Computed values

| crystal | functional | remark | energy required to break the bond at T = 0 K [eV] |
|---|---|---|---|
| gas-phase dissociation SiHEt2 → SiEt2 + H | CCSD(T)//ωB97X-D3(BJ) | not checked against measurements | 2.78 |